Computed values

## low-density amorphous InGaZnO$_4$ (5.53 g/cm³), Ga atom (bonded to 4 O; 3.88 Å from the defect) at an O vacancy holding one H (charge +1; as H on metal; the missing O was bonded to 2 In and 1 Ga; nearest metals Ga at 2.0 Å, In at 2.1 Å, In at 2.7 Å, Ga at 3.0 Å and Zn at 3.3 Å)
r²SCAN results
remark: such values missed their lab check; a learned potential made the glass
⁷¹Ga NMR quadrupolar coupling parameter C_Q: -6.8 MHz
quadrupolar asymmetry: 0.82